Computed values

When an In atom (bonded to 5 O; 3.16 Å from the defect) at an O vacancy (charge +2; the missing O was bonded to 1 In and 1 Ga; nearest metals In at 2.3 Å, Zn at 2.9 Å, Ga at 3.1 Å, In at 3.2 Å and In at 3.3 Å) in a-InGaZnO₄ (cooling rate 3 K/ps) is calculated with HSE06 on r2SCAN geometries (remark: such values missed their lab check, which had only other elements; a learned potential made the glass; includes a lasting rearrangement of the glass), the quadrupole coupling constant C_Q of ¹¹⁵In is 245 MHz. We ran DFT-r2SCAN on an O atom (bonded to 1 In and 4 Zn; 1.98 Å from the defect) at interstitial H (charge +1; as a hydroxyl; nearest metals Zn at 2.4 Å, Zn at 2.5 Å, Zn at 2.5 Å, In at 2.6 Å and Zn at 2.6 Å) in amorphous In-Zn-O with In:Zn = 1:2 (remark: such values missed their lab check; a learned potential made the glass; the sign means little, as η is near 1) and found that its C_Q(¹⁷O) is 1.28 MHz and its electric-field-gradient (EFG) asymmetry η is 0.99. When an O atom (bonded to 3 In and 1 Ga at 1.84 to 2.32 Å) in amorphous In-Ga-O with In:Ga = 1:1 (quenched, defect-free, sample ID 7) is calculated with r2SCAN with semicore states (remark: such values missed their lab check; a learned potential made the glass), the C_Q(¹⁷O) is -2.00 MHz. When AlN, layered hexagonal, buckling suppressed by constraint, cation-site dopants Zn (8.33%) and Ti (8.33%) (pinned to the wurtzite polymorph's (0001) surface mesh, biaxial in-plane strain of -1%, cation disorder from a single Al₄₀Zn₄Ti₄N₄₈ SQS) is calculated with r2SCAN+rVV10 (remark: not checked against measurements), the energy referenced to the wurtzite film is 430.2 meV per formula unit. When C-substituted o-HfO₂ (Pca2₁, polar) with C on 1.56% of anion sites and compensating vacancies on 1.56% of O sites (cell and ions relaxed to zero stress, Hf₃₂CO₆₂ cell, single-domain state, 1 along the long axis, 3 along P measured from the fluorite phase) is calculated with DFT-HSE06 (remark: not checked against measurements), the d33 is -1.0 pm/V, the d31 is -3.8 pm/V, the d32 is -1.2 pm/V, the d15 is -2.8 pm/V, the d24 is 6.7 pm/V and the effective piezoelectric coefficient d33,f of a clamped film along c is -2.33 pm/V. When the reaction Al(N(CH3)2)2(Cp)* → Al(N(CH3)2)(Cp)* + N(CH3)2* on Al/Cu-terminated η2-CuAl(001) (axes b < c < a) is calculated with optB88-vdW//rev-vdW-DF2 (remark: the same calculation in rev-vdW-DF2 missed its lab check; an adsorbate's ring lies on the surface, and has nearly left its metal), the transition-state energy relative to the adsorbed reactant is 0.82 eV. We ran DFT-r2SCAN on a Zn atom (with a share of the trapped electrons; neighbours O at 1.95 and 2.13 Å; H at 1.64 Å; nearest metal Zn at 2.40 Å; 1.6 Å from the defect) at an O vacancy holding one H (charge -1; as H on metal; the missing O was bonded to 1 Ga and 3 Zn; nearest metals Zn at 1.6 Å, Zn at 2.2 Å, Zn at 2.2 Å, Ga at 2.3 Å and Zn at 3.3 Å) in amorphous Ga-Zn-O with Ga:Zn = 1:5 (remark: a learned potential made the glass; it may ionize in a larger cell; metals trap two of the electrons, and in HSE06 such forms are almost never as stable as charge +1) and found that its additional s electron count in the atom's sphere compared with its defect-free value is 0.10. We ran harmonic transition-state theory on r2SCAN+rVV10//rev-vdW-DF2 on SiI₂CH₂CHCH₂* dissociation to SiICH₂CHCH₂* + I* on the CoSi₂(110) surface exposing both Co and Si (remark: the same calculation in rev-vdW-DF2 missed its lab check on barriers) and found that its log10 of the forward rate coefficient in s⁻¹ at 200 °C is 11.6, its log10 of the forward rate coefficient in s⁻¹ at 300 °C is 11.8 and its log10 of the forward rate coefficient in s⁻¹ at 400 °C is 11.9. When a 3-atom iron cluster on the bare (110) surface of rutile TiO₂ (lowest-energy structure found, unreacted with the surface) is calculated with r2SCAN+rVV10 (remark: this method missed its lab check; depends on the slab's thickness), the energy released per atom when isolated adatoms aggregate into the cluster (positive if exothermic) is 0.39 eV, the single-atom removal energy, referenced to an isolated adatom on the surface is 0.58 eV, the energy per atom relative to the bulk metal is 1.67 eV and the mean adsorption energy per atom relative to free atoms (positive = exothermic) is 3.22 eV. When the reaction Sc(Me-amd)3* → Sc(CH3NC(CH3)NCH2)(Me-amd)2* + H* on Al/Sc-terminated Al3Sc(111) precovered with 10.3 Sc per nm² (2.03 nm² cell, Me-amd: N,N'-dimethylacetamidinate) is calculated with harmonic transition-state theory on r2SCAN+rVV10//rev-vdW-DF2 (remark: the same calculation in rev-vdW-DF2 missed its lab check on clean surfaces' barriers; the surface itself rearranges; the barrier may be too high, as the path starts above the reactants' lowest state; may be too fast, as any rise to the separated fragments isn't counted), the log10 of the forward rate coefficient in s⁻¹ at 200 °C is 8.6, the log10 of the forward rate coefficient in s⁻¹ at 300 °C is 9.3 and the log10 of the forward rate coefficient in s⁻¹ at 400 °C is 9.9. When an O atom (neighbours Zn at 1.86 Å (which has 4 O), Zn at 1.91 Å (5 O), In at 2.04 Å (5 O); H at 2.17 Å; 2.16 Å from the defect) at an O vacancy with one H 2.5 Å away (charge -1; as H on metal; the missing O was bonded to 1 In and 3 Zn; the metals nearest to the vacant site are Zn at 1.5 Å, Zn at 1.7 Å, In at 2.1 Å, Zn at 2.1 Å and Zn at 3.1 Å) in amorphous In-Zn-O with In:Zn = 1:3 is calculated with HSE06 on r2SCAN geometries (remark: such values missed their lab check; a learned potential made the glass; it may ionize in a larger cell; metals trap two of the electrons, and in HSE06 such forms are almost never as stable as charge +1), the C_Q(¹⁷O) is 4.68 MHz and the electric-field-gradient (EFG) asymmetry η is 0.35. We ran optB88-vdW//rev-vdW-DF2 on CH₂CHCH₂-covered Ir(100) (supercell area of 1.19 nm²) (remark: at best metastable in rev-vdW-DF2; a forced packing, past saturation) and found that its adsorbate formation energy averaged over the layer, 5.9 nm⁻², with chemical potentials set by CH₄(g) and H₂(g) is 2.29 eV.